Calculated properties

formula, case, theory, remark, result
polar orthorhombic (Pca21) HfO2, "(011) film at +3% biaxial strain, uniform polarization reversal with oxygen crossing the cation planes, through Pbcm", HSE06 on r2SCAN+rVV10 geometries, -, computed E_g (at the transition state) 5.93 eV
monoclinic P21/c HfO2 with 6.25% cation-site Gd doping and 1.56% of O sites vacant for charge compensation, "in-plane cell vectors of the polar phase's (001) plane scaled by -3% biaxial strain, own orientation of lowest energy, one special quasi-random Hf30Gd2O63 cell", HSE06 on r2SCAN+rVV10 geometries, not checked against measurements; 4f levels left out, computed E_g (counting any defect levels) 5.35 eV
Yb-substituted AlN in the rocksalt structure (Yb cation-site fraction 33.3%), "relaxed lattice parameters and positions (zero stress), one Al32Yb16N48 SQS, no configurational averaging", HSE06 on r2SCAN+rVV10 geometries, this method missed its lab check; 4f levels left out, computed E_g (counting any defect levels) 2.69 eV
wurtzite Al0.75Sc0.25N:Hf with 12.5% cation-site substitution and 4.17% of cation sites vacant for charge compensation, "relaxed lattice parameters and positions (zero stress), one Al28Sc12Hf6N48 SQS, no configurational averaging", HSE06 on r2SCAN+rVV10 geometries, this method missed its lab check, computed E_g (counting any defect levels) 3.75 eV
antiparallel bilayer of HfS2 on H-MoTe2 in AbA CbA stacking, "stacking written from the bottom layer up, anion sites capitalized, lattice mismatch fully accommodated by strain", optB86b-vdW, "not checked against measurements; rough, as the gap is nearly or fully closed", computed E_g 0.03 eV
"Hf0.5Zr0.5O2 in the antipolar Pbca structure, dual-substituted on the cation sublattice with 3.12% Al and 3.12% Ta", "relaxed lattice parameters and positions (zero stress), one Hf15Zr15AlTaO64 SQS, no configurational averaging", HSE06 on r2SCAN+rVV10 geometries, not checked against measurements, computed E_g (counting any defect levels) 5.26 eV
rutile TiO2, "(110) film at -2% biaxial strain, space group Imma", HSE06 on r2SCAN+rVV10 geometries, not checked against measurements, computed E_g 3.50 eV
Si-doped monoclinic ZrO2 (P21/c) with 12.5% of the cations substituted and the dopants clustered on neighboring sites, "no external stress, supercell composition Zr28Si4O64", HSE, not checked against measurements, computed E_g (counting any defect levels) 5.14 eV
perovskite SrTiO3 with 1 C for Ti in 8 formula units, "stress-free, space group P1", DD-PBE0 on r2SCAN+rVV10 geometries, not checked against measurements, computed E_g 3.80 eV
"GaN:Sc (29.2 cat%), layered hexagonal structure with the layers fixed flat", "relaxed lattice parameters and positions (zero stress), one Ga34Sc14N48 SQS, no configurational averaging", GGA-PBEsol, the same calculation in HSE06 missed its lab check, computed E_g (counting any defect levels) 1.65 eV
"Ca and Ti co-doped wurtzite AlN (8.33% and 8.33% of cation sites, respectively)", "(0001) epitaxial film, +3% biaxial strain, alloy modeled by one Al40Ca4Ti4N48 SQS", r²SCAN, the same calculation in HSE06 missed its lab check, computed E_g (counting any defect levels) 1.96 eV
In-doped wurtzite Al0.67Sc0.33N with In on 2.08% of cation sites, "stress-free, one Al31Sc16InN48 SQS, most favourable unconstrained ferroelectric reversal path identified in a cell of 48 f.u.", HSE06 on r2SCAN+rVV10 geometries, -, computed E_g (at the transition state) 3.96 eV
polar orthorhombic (Pca21) Hf0.5Zr0.5O2, "(001) film at +1% biaxial strain, one quasi-random Hf16Zr16O64 cell, uniform polarization reversal through the tetragonal structure", HSE06 on r2SCAN+rVV10 geometries, -, computed E_g (at the transition state) 6.05 eV
AbC AcB-stacked antiparallel bilayer PtS2, "vertical pressure P_z = 1 GPa, site labels in bottom-up order, uppercase anions", r2SCAN+rVV10, not checked against measurements, computed E_g 1.27 eV
Sr5Ti4O13 in the Ruddlesden-Popper structure, "(001) film at 0% biaxial strain, space group Ccce", LDA, not checked against measurements, computed E_g 1.84 eV
layered hexagonal (held flat) GaN with Be on 4.17% of the cation sites and O on 4.17% of the anion sites, "stress-free, one quasi-random Ga46Be2N46O2 cell", HSE06 on r2SCAN+rVV10 geometries, this method missed its lab check, computed E_g (counting any defect levels) 2.74 eV